hybrid DFT (HSE06) gives Li on Ga's site next to interstitial Li in wurtzite GaN in P63mc (charge 0, spin 1/2, about Cs symmetry, nucleus: Ga with 4 N at 1.91 to 1.97 Å and 1 Li at 2.62 Å, 1.97 Å from the atom with the most spin, mean of 2 alike) (remark: the isotropic part lacks core polarization) an isotropic hf interaction constant a of ⁶⁹Ga of -93.3 MHz and a dipolar hyperfine coupling T(⁶⁹Ga) (A∥ = A_iso + 2T) of 1.84 MHz.